Within HSE06@PBE, TlAlF4 (I4/mcm) (+0.75% biaxial strain in the (110) plane) is found to have a calculated E$_{g}$ of 5.30 eV.
rock-salt sodium fluoride (Fm-3m) (at a pressure of 6 GPa) was studied in GW (G₀W₀@PBE), where its calculated E$_{g}$ equals 11.55 eV. In the lab, NaF (Fm-3m) at ambient pressure shows a band gap of 11.5 eV (approximate value).